compound & space group & system & method & remark & isotropic ²⁹Si hyperfine parameter A_iso [MHz] & anisotropic ²⁹Si hyperfine constant b (A∥ = a + 2b) [MHz] \\
\hline
4H-silicon carbide & P6₃mc, hexagonal & pair made of arsenic substituting for silicon and boron substituting for carbon (AsSi–BC), 4H polytype, charge +1, spin 1/2, on the quasi-cubic site of C and the quasi-cubic site of Si, about C1 symmetry, nucleus: Si with 3 C at 1.88 to 1.89 Å and 1 B at 1.93 Å, 1.93 Å from the atom with the most spin & r²SCAN on HSE06 geometries & probably depends on the cell's size; the isotropic part lacks core polarization & 17.6 & 0.47 \\
silicon-I & - & pair made of a substitutional tellurium impurity and a substitutional zinc impurity (TeSi–ZnSi), charge +1, spin 1/2, about Cs symmetry, nucleus: Si with 4 Si at 2.36 to 2.37 Å, 2.36 Å from the atom with the most spin, mean of 2 alike & PBEsol on HSE06 geometries & probably depends on the cell's size; the isotropic part lacks core polarization & -3.37 & -3.57 \\